Within r2SCAN + dilute-defect thermodynamics with r2SCAN vibrations, antisite–interstitial pair (W_Si + Si_i) in pentatungsten trisilicide (W$_{5}$Si$_{3}$) (I4/mcm, no. 140) (minimum-energy arrangement from the configurations searched) (remark: not checked against measurements) is found to have a log₁₀ of the thermal-equilibrium defect concentration per lattice site at 400 °C at exact stoichiometry of -35.8, a lg c$_{d}$ at thermal equilibrium, 400 °C, +0.2 at.% Si off stoichiometry, c$_{d}$ per lattice site of -38.1 and a lg c$_{d}$ at thermal equilibrium, 400 °C, +0.2 at.% W off stoichiometry, c$_{d}$ per lattice site of -35.0.